First-principles data

| Formula | System | Method | Remark | Result |
|---|---|---|---|---|
| gas-phase reaction AlMe2(NEt2) → AlMe2 + NEt2 | - | a collision-limit estimate on ωB97M(2)//PBE0-D3(BJ) | not checked against measurements | log10 of the upper-bound first-order rate constant (s⁻¹) in the high-pressure limit at 200 °C -24.4; log10 of the upper-bound first-order rate constant (s⁻¹) in the high-pressure limit at 300 °C -16.8; log10 of the upper-bound first-order rate constant (s⁻¹) in the high-pressure limit at 400 °C -11.4 |
| Σ43 (335)[1-10] symmetric tilt grain boundary in rock-salt ZrN | - | LAK + Landauer transport | the same calculation in r2SCAN missed its lab check on pure metals' clean boundaries | RA product 1.43 fΩ m²; mean electron reflectivity 62.1 %; Landauer conductance per unit area 0.4353 ×10¹⁵ S/m² |
| SiI2 adsorbed on Si-terminated C54-TiSi2(111) precovered with 17.6 Si per nm² | 1.36 nm² cell | RPBE//rev-vdW-DF2 | the same calculation in rev-vdW-DF2 missed its lab check on clean surfaces; the surface itself rearranges; the layer rearranges into a lower form than its reference; the layer has a lower arrangement that the search missed; the search may have missed a lower arrangement of the layer | chemisorption or physisorption energy (negative if bound) -2.28 eV |
| Br-loss channel forming RuClBr2⁻ in DEA to gaseous RuClBr3 | - | r²SCAN-D4//ωB97X-D3(BJ) | not checked against measurements | thermodynamic threshold (T = 0 K) -1.21 eV |